zinc blende GaP, O dopant on a P site complexed with a Zn dopant on a Ga site, charge -1, spin 1/2, about Cs symmetry, nucleus: P with 4 Ga at 2.36 to 2.37 Å, 6.0 Å from the atom with the most spin, mean of 2 alike
functional: DD-PBE0 on HSE06 geometries
remark: this charge is never the stable one; the isotropic part lacks core polarization
isotropic hfcc a(³¹P): 71.2 MHz
b(³¹P) (A∥ = a + 2b): 5.10 MHz